Computed values

the study of a magnetic slab (r2SCAN) predicts that NiSr2O4 [I4/mmm] (face: (0 0 1)) has an increase in the most magnetic element's local moment at the surface of -0.08 μB.